At the B2GP-PLYP-D3(BJ)//ωB97X-D3(BJ) level, the gas-phase dissociative ionization e⁻ + Ga(OMe)3 → Ga(OMe)2 + OCH3⁺ (rearranged) + 2 e⁻ (remark: not checked against measurements) shows a 0 K thermochemical limit for the reaction of 10.93 eV.